DFT results

K2Cr3Hf4Si3O24 in C2, monoclinic / HSE06 / computed band-gap energy 2.87 eV
SrSe3 in P-4, tetragonal / HSE06 / computed band-gap energy 1.97 eV
Li2MgS2 in P-3m1, trigonal / HSE06 / computed band-gap energy 4.63 eV
GaGeSi3As in P212121 / r2SCANh / computed band-gap energy 1.78 eV